{"compound": "InGa3AlAs5", "space_group": "C2", "system": "C2 order with 50% unlike pairs", "method": "HSEsol", "remark": "doubtful: it includes the strain energy of another functional's geometry", "E_rel (reference: Imm2 ordering, 40% unlike pairs) [meV/atom]": -1.077}
{"compound": "In₂Ga₂AlAs₅", "space_group": "#22", "system": "0% unlike-species pairs, Imm2 ordering", "method": "MACE-MPA-0 (machine-learned potential)", "E_rel (reference: Imm2 ordering, 40% unlike pairs) [meV/atom]": -3.422}